DFT results

MoHfFeAl in P4mm; SevenNet-0 (machine-learned potential) (remark: without LO-TO splitting); top zone-centre optical mode 312 cm-1
ZrNbSi₂As₂ in P4mm; GGA-PBEsol (remark: without LO-TO splitting); top zone-centre optical mode 383 cm-1
AuGaTe₂ in I4̄2d, ε_[110] = +2.4%, uniaxial; MACE-MPA-0 (machine-learned potential) (remark: without LO-TO splitting); top zone-centre optical mode 178 cm-1
Heusler MnNi₂Al; MACE-MPA-0 (machine-learned potential) (remark: without LO-TO splitting); top zone-centre optical mode 311 cm-1
InGa₃PAs₃ in P3m1; GGA-PBEsol (remark: without LO-TO splitting); top zone-centre optical mode 329 cm-1
SrThI₆ in R3̄; HSE (remark: without LO-TO splitting); top zone-centre optical mode 137 cm-1
Pt5Au in P4/mmm; EAM (force field) (remark: without LO-TO splitting); top zone-centre optical mode 153 cm-1
ordered Mg₀.₆Zn₀.₄O in R3̄m; PET-OMat-S (machine-learned potential) (remark: without LO-TO splitting); top zone-centre optical mode 638 cm-1